First-principles data

hybrid DFT (HSE06) gives Nb on Ge's site in amorphous GeO2 (mean over sites) (remark: this method failed its lab check; a learned potential made the glass) an effective correlation energy U_eff at q = 0 of -0.05 eV.